compound, space group, case, functional, remark, result
trigonal In8Se7S, "P3m1, No. 156", -, DFT-LDA, doubtful: the gap is so narrow that the bands may be crossed or inverted, computed VBM–CBM gap 0.1 eV
tetragonal Cs3HI2, "P4/mmm, No. 123", -, GW (G₀W₀@PBE), -, computed VBM–CBM gap 4.9 eV
trigonal TaWZrC3, "P3m1, No. 156", -, PET-OMAD-S (machine-learned potential), -, B0 294 GPa
VMgAs, Fmm2, -, DFT (PBEsol), -, D(E) averaged from about 0.2 eV below to about 0.2 eV above EF 0.985 states/eV per atom; spin polarisation near the Fermi level 17.40 %; highest spin moment of any atom 0.916 μ_B
rhombohedral SnPbSc2O6, "R3, No. 146", -, DFT (PBE), -, me* 0.81 mₑ
cubic Hg6Nb, "Fm-3m, No. 225", -, PET-OMat-S (machine-learned potential), without LO-TO splitting, highest optical phonon frequency at Γ 119 cm⁻¹
rhombohedral OsNbLi2N6, "R-3, No. 148", in the unit cell of Li2NbOsO6, WC, -, D(E) averaged from about 0.2 eV below to about 0.2 eV above EF 0.860 states/eV per atom
TiSiC2, P63mc, -, PET-OMAD-S (machine-learned potential), -, atomic volume 12 Å³/atom
hexagonal Tl2Ba, "P63/mmc, No. 194", +1% (0001) biaxial strain, DFT (PBEsol), -, atomic volume 33 Å³/atom
monoclinic Ga2In4P3Sb3, "Cm, No. 8", -1.6% (001) biaxial strain, LAK, -, strain energy 4.589 meV/atom; average in-plane stress (tensile positive) -1.626 GPa
hexagonal TiO, "P63/mmc, No. 194", -, RPBE, -, D(E) averaged from about 0.2 eV below to about 0.2 eV above EF 0.173 states/eV per atom; average band velocity magnitude at EF 2.000 10⁵ m/s
tetragonal HfZr2SiO8, "I-4, No. 82", -, MACE-MPA-0+D3(BJ) (machine-learned potential), -, formation energy per atom -3.5 eV atom⁻¹